First-principles data

## amorphous Al₂O₃ with 7.2 OH per 100 Å² of surface, reaction [C6H5N]H* + AlMe3 → [C6H5N]AlMe2* + CH4 (AlMe3 = trimethylaluminium) at a full inhibitor layer of aniline (bound by aniline + OH* → C6H6N* + H2O; 4.5 per nm²), slab cell with a surface area of 1.11 nm²
r²SCAN+rVV10 results
remark: one patch of a glass that a learned potential made; the slab has a lower form
reacting H···C separation at the transition state: 1.41 Å
reacting Al···N separation at the transition state: 1.98 Å
reacting N···H separation at the transition state: 1.31 Å
reacting Al···C separation at the transition state: 2.11 Å